Calculated properties

- ZnGaInO₄ (P2/m), oxygen–gallium divacancy, Ga and Zn ordered in rows, charge 0, spin 1/2, on the O site with 2 Ga and 2 Zn at a mean 1.99 Å, about C1 symmetry, nucleus: In with 6 O at 2.10 to 2.26 Å, 4.75 Å from the atom with the most spin: PBEsol on HSE06 geometries quadrupole coupling eQVzz/h of ¹¹⁵In 190 MHz, net spin on the atom (in its Voronoi cell) 0.000 electrons
- Cl solute at the fcc Ir Σ3 (112)[11̄0] STGB, substitutional (Ir replaced), solute loading 2.76 atoms per nm²: PBEsol + Landauer transport (remark: the same calculation in r2SCAN missed its lab check on pure metals' clean boundaries; may not be converged) specific resistance added to the clean boundary's 0.116 fΩ m², specific resistance 0.679 fΩ m², mean electron reflection probability 57.7 %, Landauer conductance per area 0.8493 ×10¹⁵ S/m²
- W (Im3̄m), cobalt replacing tungsten at the pure edge (1/2)⟨111⟩ dislocation, b = 1/2⟨111⟩, line direction ⟨112⟩, slip plane (110), defect spacing of 7.7 Å along the line: RPBE on PBEsol geometries (remark: the same calculation in r2SCAN missed its lab check) binding energy to the dislocation (positive if they attract) 1.56 eV
- SiC (P63mc), recoiling Si atom, 4H polytype, on one of the polytype's inequivalent sites, bonded to 4 C, 192-atom cell at 0 K, kicked along [-0.2 -0.8 1 0.35], 54° from pointing at a bonded neighbour, on a line that passes 0.7 Å from the Si atom 4.3 Å ahead, one trajectory after a recoil of 67.5 eV: r2SCAN molecular dynamics kinetic energy of the struck atom (at 3.67 fs) 61.26 eV, kinetic energy of the struck atom (at 5.28 fs) 57.79 eV, kinetic energy of the struck atom (at 7.5 fs) 54.80 eV, kinetic energy of the struck atom (at 10.97 fs) 48.96 eV, kinetic energy of the struck atom (at 16.72 fs) 19.84 eV, kinetic energy of the struck atom (at 24.44 fs) 0.05 eV
- adsorbed NH₂NH on Rh(111) with preadsorbed Cl at 4.0 atoms/nm², periodic surface cell of 1.01 square nanometres: RPBE//rev-vdW-DF2 (remark: the same calculation in rev-vdW-DF2 missed its lab check on clean surfaces) formation energy (against NH3(g) and H2(g)) 1.70 eV, change in adsorption energy from the clean surface (positive if weaker) 0.20 eV
- reaction cyclo[CCHCHCHCH]* → CHCHCHCHC* on Si-terminated tetragonal MoSi2(112): r2SCAN+rVV10//rev-vdW-DF2 (remark: not checked against measurements; the surface itself rearranges) reaction energy (each species adsorbed separately) -0.44 eV
- gaseous IrI⁻, quartet, anion of: iridium monoiodide: r2SCAN-D4//ωB97X-D3(BJ) (remark: a ground state's spin is unsure) electronic energy of the doublet relative to the quartet 0.19 eV
- the reaction SiI2* → SiI* + I* on Si-terminated PtSi(011) (axes b < a < c): rev-vdW-DF2 (remark: not checked against measurements) reaction energy (each species adsorbed separately) -0.51 eV
- the gas-phase ion-pair formation e⁻ + ReO2Cl → ReOCl⁺ + O⁻ + e⁻: B2GP-PLYP-D3(BJ)//ωB97X-D3(BJ) (remark: not checked against measurements) thermochemical threshold energy at 0 K 14.70 eV
- gaseous Y(EtCp)2, name: bis(ethylcyclopentadienyl)yttrium: ωB97M-V without VV10//ωB97X-D3(BJ) dipole moment 0.51 D
- gaseous CrOCl, name: chlorooxochromium: ωB97M-V without VV10//ωB97X-D3(BJ) (remark: not checked against measurements) mean static electronic polarizability 7.57 Å³
- gas-phase reaction RuCpEt(CO)2 + NH3 → RuEt(NH2)(CO)2 + CpH: transition-state theory on CCSD(T)//ωB97M-V (remark: not checked against measurements; the saddle lies below the separated products; the barrier from the reactants' complex may be much higher) log10 of the rate per molecule in s⁻¹ under 100 Pa of the co-reactant (200 °C) -16.9, log10 of the rate per molecule in s⁻¹ under 100 Pa of the co-reactant (300 °C) -13.5, log10 of the rate per molecule in s⁻¹ under 100 Pa of the co-reactant (400 °C) -11.2
- otherwise clean germanium (001)-(2×1) surface, reaction SiH2Cl* → SiHCl* + H* (decomposition of an adsorbed fragment; the group's H moves to a surface Ge atom that is bonded to its site, and its Si atom bonds to a surface Ge atom that is bonded to its site) at neighbouring atoms of two dimers in one row (Ge-SiH2Cl and Ge-Cl), 2.56 nm² simulation cell: r2SCAN+rVV10 (remark: this method missed its lab check on barriers; a state with two lone dangling bonds may have a lower, spin-polarized form) activation barrier (from the start of the path) 0.72 eV, reverse barrier 0.49 eV
- amorphous Al2O3 with 7.2 OH per nm², Si2H6 adsorbed, 1.11 nm² cell: optB88-vdW//r2SCAN+rVV10 (remark: not checked against measurements; includes a surface proton's move; one patch of a glass that a learned potential made; the slab has a lower form) molecular adsorption energy (negative if bound) -0.73 eV
- bare Ru(0001), reaction RuCpEt(CO)2 → Ru(C5H5)Et(CO)* + CO* (RuCpEt(CO)2 = dicarbonyl(cyclopentadienyl)(ethyl)ruthenium) at a full inhibitor layer of acetylacetone (enol) (bound by Hacac → C5H7O2* + ½ H2; 2.5 per nm²), less one molecule per cell,, 1.57 nm² cell: r2SCAN+rVV10 (remark: not checked against measurements; the top may be a constrained point on the way into the layer) transition-state energy (relative to the separated reactants) -0.38 eV, shift of the transition-state energy by the inhibitor (inhibited less uninhibited surface, each at its best site) 2.79 eV
- Mo(110) (clean surface), C atom (bonded to 3 H and C) of intact adsorbed EtSH, adsorbed at a surface density of 0.89 × 10¹⁴ per cm²: PBEsol ΔSCF on r2SCAN+rVV10 geometries (remark: its lab check passed, but had no case like this; at best metastable, as a reacted form is lower; the hole is probably overscreened in this small cell; a charge-transfer final state, so the main line may lie higher) core-level C 1s binding energy (from the Fermi level, calibrated to one measured line) 285.28 eV
- wurtzite AlN with La on 8.33% of the cation sites, (0001) film at +1% biaxial strain, one quasi-random Al44La4N48 cell, uniform polarization reversal through the layered hexagonal structure: r2SCAN+rVV10 (remark: not checked against measurements) switching barrier 383.8 meV per formula unit, energy of the reversed state relative to the start, with the dopants left in place 1.1 meV per formula unit, spontaneous polarization (half the charge switched along c) 122.6 μC/cm²
- a shorted capacitor of polar (Pca21) Hf0.5Zr0.5O2 (111) between Ru(0001) electrodes, 6 cation planes thick, ordered alloy, hcp Ru strained to fit the film, abrupt single-domain model, polarization counted from cubic fluorite, with Nb in place of all the outermost cations and 1/2 O added for each outermost cation at its top interface, polarized toward the top interface: RPBE on r2SCAN+rVV10 geometries (remark: the same calculation in HSE06 missed its lab check; the film became distorted at an interface) electron barrier (interface that the polarization points away from) 1.72 eV, electron barrier (interface that the polarization points toward) 1.60 eV, hole barrier (interface that the polarization points away from) 2.48 eV, hole barrier (interface that the polarization points toward) 2.59 eV
- gas-phase dissociative ionization e⁻ + GeMe3(NCO) → GeMe3⁺ + NCO + 2 e⁻: r2SCAN-D4//ωB97X-D3(BJ) (remark: not checked against measurements) thermochemical threshold energy at 0 K 10.73 eV
- gaseous Sb(vinyl), name: vinylantimony: binary-encounter-Bethe (BEB) theory on Hartree-Fock orbitals with an ωB97M-V threshold (remark: not checked against measurements) total electron-impact ionization cross section at 50 eV 9.73 Å², total electron-impact ionization cross section at 70 eV 9.72 Å², total electron-impact ionization cross section at 100 eV 9.01 Å², total electron-impact ionization cross section at 200 eV 6.70 Å², total electron-impact ionization cross section at 500 eV 3.74 Å², total electron-impact ionization cross section at 1000 eV 2.23 Å²
- a-SiO₂ (4.1 OH/nm²), reaction [C2H5O]* + MoOCl4 → Cl* + [C2H5O]MoOCl3 at a full inhibitor layer of ethanol (bound by EtOH + OH* → C2H5O* + H2O; 3.4 per nm²), less one molecule per cell,, surface cell area 1.45 nm², p = 10 Pa: transition-state theory on optB88-vdW//r2SCAN+rVV10 (remark: not checked against measurements; one patch of a glass that a learned potential made; the slab has a lower form; with estimated vibrations) log10 of the rate constant of the reaction from the adsorbed state in s⁻¹ (400 °C) 2.5
- wurtzite AlN (P6₃mc), Al-site Co, charge q = 0, 2S = 4: DFT-r2SCAN displacement of Co from the lattice site 0.02 Å
- reaction HF + GeCl₃(OGeH₃) → GeFCl₃ + GeH₃(OH) in aqueous solution, pure water as a continuum only, non-dissociated solutes at 1 mol/L: r2SCAN-D4/SMD//B3LYP-D4 (remark: checked against only a few measurements; the continuum hydrates HF too weakly) Gibbs energy of reaction at 25 °C -4.5 kJ/mol
- otherwise saturated H/Si(001)-(2×1) surface, reaction CH2CH(CH3)2* → H* + CH2C(CH3)2(g) (β-hydride elimination; the group's β H atom goes to the Si atom that bore the alkyl) at the two atoms of one dimer (Si-CH2CH(CH3)2 and Si-H), computational cell spanning 2.36 nm^2: r2SCAN+rVV10 (remark: its k-points omit Γ, so the gap may be too wide) highest occupied level of the slab (before the step, relative to vacuum) -5.26 eV, lowest unoccupied level of the slab (before the step, relative to vacuum) -3.29 eV, highest occupied level of the slab (after the step, with any gaseous product gone, relative to vacuum) -5.38 eV
- zinc-blende Ge₀.₅Si₀.₅ (F4̄3m), Ge-site Ga, ordered structure, -1 charge state: DFT-HSE06 distance from Ga to Si (the 4 nearest Si) 2.39 Å, stretching force constant between Ga and Si (the 4 nearest Si) 7.3 eV/Å²
- polar orthorhombic (Pca21) Hf0.5Zr0.5O2 with uncompensated vacancies on 3.12% of the O sites, (111) film at +2% biaxial strain, one quasi-random Hf16Zr16O62 cell: r2SCAN+rVV10 mean Bader charge of Hf 2.72 e, mean Bader charge of Zr 2.55 e, mean Bader charge of O -1.36 e
- amorphous Si3N4 with 4.3 F and 4.3 NH per nm², aniline adsorbed, 1.16 nm² cell, gas at 10 Pa: transition-state theory on optB88-vdW//r2SCAN+rVV10 (remark: not checked against measurements; one patch of a glass that a learned potential made; the slab has a lower form) log10 of the equilibrium fractional coverage by the intact molecule, ignoring reactions (250 °C) -5.8
- P63mc 4H-SiC with 1.56% substitution of C by B (7.6×10²⁰ cm⁻³), dopants: neutral and periodic, site: quasi-cubic, neighbors: 4 Si, lattice: undoped r2SCAN, site symmetry: 3m, SOC: off: HSE06 on r2SCAN geometries (remark: not checked against measurements) calculated band gap of the undoped host 3.136 eV
- amorphous Ga-Zn oxide (Ga:Zn = 1:5), Zn atom (bonded to 5 O at 1.92 to 2.30 Å), defect-free, quenched sample 1: DFT-r2SCAN (remark: such values missed their lab check; a learned potential made the glass) quadrupole coupling C_Q of ⁶⁷Zn -18.2 MHz, field-gradient asymmetry η 0.75
- 2H-MoS₂ (P6₃/mmc), H in an interstitial position paired with S-site O, 2H polytype, at the measured lattice, charge +1, C3v symmetry, local vibrational mode: the 2nd highest of 3, a bend or wag of H across its bond to O, 2-fold degenerate: DFT-r2SCAN harmonic wavenumber 787 cm-1, harmonic wavenumber (D in place of the defect's H) 605 cm-1, harmonic wavenumber (¹⁸O in place of ¹⁶O at the defect's O) 781 cm-1
- neutral loss of OH on electron ionization of gaseous SiH(OH)₃ (products: SiH(OH)₂⁺ + OH + 2 e⁻): r2SCAN-D4//ωB97X-D3(BJ) (remark: not checked against measurements) thermochemical threshold energy at 0 K 12.52 eV
- c-In₂O₃, In vacancy paired with In-site Sn, charge -2, on the In site with 6 O at 2.18 Å and the In site with 6 O at 2.13 to 2.23 Å, atom: Sn with 6 O at 2.01 to 2.20 Å, part of the defect: DFT-r2SCAN Bader charge of Sn (ground state) 2.48 e